Computed values

[r2SCAN meta-GGA] Mg₆Bi₂PN in No. 225: ratio of bulk modulus to shear modulus = 1.57, P-wave velocity VP = 4.88 km/s, shear-wave speed cs = 2.87 km/s, mean sound velocity vm = 3.18 km/s, θD = 349 K, amorphous limit of the lattice thermal conductivity = 0.80 W/m-K
[r2SCAN meta-GGA] Ni₆Pt₅ in No. 1 (remark: metallic, and in good metals electrons carry most of the heat): ratio of bulk modulus to shear modulus = 2.49, P-wave velocity VP = 4.64 km/s, shear-wave speed cs = 2.37 km/s, mean sound velocity vm = 2.66 km/s, θD = 336 K, amorphous limit of the lattice thermal conductivity = 0.94 W/m-K
[r2SCAN meta-GGA] Zr6SiBi2 in P-62m (remark: metallic, and in good metals electrons carry most of the heat): ratio of bulk modulus to shear modulus = 1.95, P-wave velocity VP = 4.82 km/s, shear-wave speed cs = 2.66 km/s, mean sound velocity vm = 2.96 km/s, θD = 312 K, amorphous limit of the lattice thermal conductivity = 0.71 W/m-K
[r2SCAN+rVV10] C₇H₁₁MnN₂O₄P in No. 4: ratio of bulk modulus to shear modulus = 1.97, P-wave velocity VP = 4.52 km/s, shear-wave speed cs = 2.49 km/s, mean sound velocity vm = 2.77 km/s, θD = 394 K, amorphous limit of the lattice thermal conductivity = 1.2 W/m-K
[r2SCAN+rVV10] Cs₂MgCl₄ in No. 62: ratio of bulk modulus to shear modulus = 2.16, P-wave velocity VP = 2.79 km/s, shear-wave speed cs = 1.49 km/s, mean sound velocity vm = 1.67 km/s, θD = 154 K, amorphous limit of the lattice thermal conductivity = 0.31 W/m-K
[r2SCAN+rVV10] KGdS₂ in No. 166: ratio of bulk modulus to shear modulus = 1.55, P-wave velocity VP = 4.63 km/s, shear-wave speed cs = 2.73 km/s, mean sound velocity vm = 3.02 km/s, θD = 303 K, amorphous limit of the lattice thermal conductivity = 0.64 W/m-K
[r2SCAN meta-GGA] Ti2NiZn2 in P4/nmm (remark: metallic, and in good metals electrons carry most of the heat): ratio of bulk modulus to shear modulus = 2.15, P-wave velocity VP = 5.59 km/s, shear-wave speed cs = 2.99 km/s, mean sound velocity vm = 3.34 km/s, θD = 411 K, amorphous limit of the lattice thermal conductivity = 1.1 W/m-K
[r2SCAN meta-GGA] Ca₄Pd₃Au in No. 25 (remark: metallic, and in good metals electrons carry most of the heat): ratio of bulk modulus to shear modulus = 2.32, P-wave velocity VP = 3.78 km/s, shear-wave speed cs = 1.98 km/s, mean sound velocity vm = 2.21 km/s, θD = 229 K, amorphous limit of the lattice thermal conductivity = 0.52 W/m-K
[r2SCAN meta-GGA] SrNiSn2 in Cmcm (remark: metallic, and in good metals electrons carry most of the heat): ratio of bulk modulus to shear modulus = 1.98, P-wave velocity VP = 4.04 km/s, shear-wave speed cs = 2.22 km/s, mean sound velocity vm = 2.47 km/s, θD = 254 K, amorphous limit of the lattice thermal conductivity = 0.56 W/m-K
[r2SCAN meta-GGA] BaNiGa₂ in No. 63 (remark: metallic, and in good metals electrons carry most of the heat): ratio of bulk modulus to shear modulus = 2.06, P-wave velocity VP = 3.91 km/s, shear-wave speed cs = 2.12 km/s, mean sound velocity vm = 2.36 km/s, θD = 252 K, amorphous limit of the lattice thermal conductivity = 0.58 W/m-K
[r2SCAN meta-GGA] Ca₅Zn₂ in No. 15 (remark: metallic, and in good metals electrons carry most of the heat): ratio of bulk modulus to shear modulus = 2.48, P-wave velocity VP = 3.99 km/s, shear-wave speed cs = 2.04 km/s, mean sound velocity vm = 2.29 km/s, θD = 212 K, amorphous limit of the lattice thermal conductivity = 0.43 W/m-K
[r2SCAN meta-GGA] Nb₂Rh₃Zn in No. 123 (remark: metallic, and in good metals electrons carry most of the heat): ratio of bulk modulus to shear modulus = 2.94, P-wave velocity VP = 5.52 km/s, shear-wave speed cs = 2.67 km/s, mean sound velocity vm = 3.00 km/s, θD = 363 K, amorphous limit of the lattice thermal conductivity = 1.0 W/m-K
[r2SCAN meta-GGA] La₃Cu₄Zn₂ in No. 12 (remark: metallic, and in good metals electrons carry most of the heat): ratio of bulk modulus to shear modulus = 4.69, P-wave velocity VP = 3.45 km/s, shear-wave speed cs = 1.41 km/s, mean sound velocity vm = 1.59 km/s, θD = 171 K, amorphous limit of the lattice thermal conductivity = 0.45 W/m-K
[r2SCAN meta-GGA] Sc4Rh2CuAg in R-3m (remark: metallic, and in good metals electrons carry most of the heat): ratio of bulk modulus to shear modulus = 3.17, P-wave velocity VP = 5.04 km/s, shear-wave speed cs = 2.38 km/s, mean sound velocity vm = 2.67 km/s, θD = 307 K, amorphous limit of the lattice thermal conductivity = 0.81 W/m-K
[r2SCAN+rVV10] In₂Sn₂S₅ in No. 12: ratio of bulk modulus to shear modulus = 1.96, P-wave velocity VP = 3.65 km/s, shear-wave speed cs = 2.01 km/s, mean sound velocity vm = 2.24 km/s, θD = 228 K, amorphous limit of the lattice thermal conductivity = 0.50 W/m-K
[r2SCAN+rVV10] C₁₄H₁₂F₁₂I₂N₂ in No. 2: ratio of bulk modulus to shear modulus = 2.17, P-wave velocity VP = 3.00 km/s, shear-wave speed cs = 1.60 km/s, mean sound velocity vm = 1.79 km/s, θD = 237 K, amorphous limit of the lattice thermal conductivity = 0.68 W/m-K